Simulation summary

1. HfMoNi (No. 74), -1.5% biaxial strain in the (001) plane: SevenNet-0 (machine-learned potential) E_strain 3.119 meV per atom, average in-plane normal stress (+ tensile, − compressive) -2.132 GPa